Computed values

formula	symmetry	case	method	remark	result
Ca2CuO3	Immm	Bi substituting for Cu, 11.1% Bi	DFT-LDA	-	density of states within about 0.4 eV of the Fermi level 0.155 states/eV per atom
V4W3Cr	P4/mmm	(110)-oriented surface, 4.3 Å film	r²SCAN	-	mean distance to the nearest neighbour 2.429 Å; distance between the film's outermost nuclei 2.039 Å; shortest distance between two atoms 2.296 Å
RhPtCu2	R3m	-	SOGGA	doubtful: it includes the strain energy of another functional's geometry	formation energy 0.00 eV per atom
AsSe2	-	neutral arsenic vacancy (V_{As}) in a sheet, 30-atom cell	HISS	doubtful: the k-mesh, or the interpolation on it, may be too coarse	ionization energy 5.69 eV
Cu3SbS4	P-43m	As substituting for S, 6.25% As	DFT-LDA	-	density of states within about 0.4 eV of the Fermi level 0.415 states/eV per atom
Cr4AlGeC2	P-6m2	(11-20)-oriented surface, 7.1 Å film	r²SCAN	doubtful	work function 4.09 eV
InAlS2	C2	-	PET-OMat-S (machine-learned potential)	doubtful: it relaxed to a cell whose proportions differ from the given one's by over 8%	shear modulus (Hill average) 5.77 GPa; Young's modulus (Hill average) 14.07 GPa; Poisson's ratio (Hill average) 0.219; longitudinal speed of sound in a polycrystal 2.423 km/s; transverse speed of sound in a polycrystal 1.453 km/s; elastic Debye temperature 151.9 K
ZrOs3B2	P6/mmm	-	WC	-	density of states within about 0.4 eV of the Fermi level 0.610 states/eV per atom
In5N3P2	R3m	(11-20)-oriented surface, 7.5 Å film	PET-OMat-S (machine-learned potential)	-	surface energy 0.57 J/m²
NiAuSn4	P4/mmm	-	GGA-PBEsol	without LO-TO splitting	highest zone-center phonon 160 cm⁻¹
KAuCl2	P63/mmc	-	PET-OMAD-S (machine-learned potential)	-	elastic constant C11 11.39 GPa; elastic constant C12 9.66 GPa; elastic constant C13 10.94 GPa; elastic constant C33 21.06 GPa; elastic constant C44 -1.65 GPa
NaNdO2	I41/amd	-	GGA-PBEsol	-	magnetic moment 0.75 μB per atom
PdV2S2Se4	C2/m	neutral Se vacancy (3-fold site), 27-atom cell	vdW-DF-cx	-	density of states within about 0.4 eV of the Fermi level 0.428 states/eV per atom; spin polarisation near the Fermi level 9.39 %; net spin moment of the cell 1.448 μB; largest spin moment on one atom 0.569 μB
cinnabar-type HgSe	P3221	niobium on the mercury site (Nb_{Hg}), 1 in 12	MS1	doubtful: the moment doesn't fit the electron count, so bands are partly filled on this k-mesh	net spin moment of the cell 0.555 μB; largest spin moment on one atom 0.495 μB
Nb4VSn2	R-3m	-	SevenNet-0 (machine-learned potential)	-	lowest optical phonon at the zone centre (negative if imaginary) 64.45 cm⁻¹
Ag3CuAl2	P4mm	(110) surface, 10.7 Å film	GGA-PBEsol	-	density of states within about 0.2 eV of the Fermi level 0.269 states/eV per atom